First-principles data

P63mc phase of ZnO incorporating 2.6×10²¹ Mo atoms per cm³ in place of 6.25% of its Zn atoms, periodic array of neutral dopants, at the undoped r2SCAN lattice, site symmetry m, no spin-orbit coupling
functional: HSE06 on r2SCAN geometries
remark: not checked against measurements; another form is close in energy, and other methods may prefer it
majority-channel Mo d-level centroid in the conduction band, E − E_VBM: 5.03 eV
onset of the majority-spin Mo d-derived states in the conduction band above the VBM: 4.67 eV
top of the molybdenum d level, majority spin, in the conduction band, above the valence band edge: 5.31 eV
majority-channel occupation of the conduction-band Mo d level: 0.0 %
Mo contribution to the Mo d level in the conduction band, majority-spin channel: 55 %